Calculated properties

r2SCAN predicts that Ag13(AsO4)3I4 (P21/m, no. 11) has an average Bader volume per Ag atom of 19.9 Å³, an average Bader volume per As atom of 7.9 Å³, an average Bader volume per O atom of 14.0 Å³ and an average Bader volume per I atom of 34.6 Å³.

r2SCAN+SOC gives CrNi2Ir (P4/mmm) a MAE per unit volume of 6.84 MJ/m³, a MCA energy of 2.0 meV per magnetic atom, an anisotropy field Ba of 46 T, a magnetic hardness parameter κ of 7.78, a theoretical (BH)_max of 28 kJ/m³ and a magnetization due to electron spin of 0.38 T.

r2SCAN+rVV10 gives C20H24CdCl2N8 (P-1, no. 2) an enthalpy of formation of -0.1 eV per atom.

r2SCAN shifted to the HSE06 gap gives Cu2NiGeS4 (C2, no. 5) a theoretical absorption onset relative to the band gap of 0.25 eV, an optical absorption edge at 10 μm⁻¹ (direct transitions only) of 1.58 eV, an absorption coefficient at 589 nm from direct transitions of 51 per μm and an ideal solar cell efficiency for a 0.5 μm thick absorber with direct absorption only of 25.4 %.